{"formula": "Bi2TeO6", "sg": "Aea2", "xc": "PBEsol", "electron band mass [m_e]": 0.46}
{"formula": "VNi6Ge6", "sg": "P6/mmm", "case": "on the lattice of HfNi6Ge6", "xc": "r2SCAN", "elastic stiffness coefficient c13 [GPa]": 93.54, "elastic stiffness coefficient c33 [GPa]": 326.8, "elastic stiffness coefficient c44 [GPa]": 68.12, "maximum site-projected spin moment [μ_B]": 2.177, "νH": 0.290, "longitudinal sound velocity vl (polycrystalline) [km s⁻¹]": 5.386}
{"formula": "C10H10F6ClN2P", "sg": "C2/m", "case": "+4.5% shear strain between [100] and [010]", "xc": "r²SCAN+rVV10", "remark": "doubtful", "electron band mass [m_e]": 3.35}
{"formula": "Co1 Fe4 Ta5", "sg": "#123", "xc": "PET-OMat-S (machine-learned potential)", "lowest optical phonon frequency at Γ (imaginary shown as negative) [cm-1]": 44.91}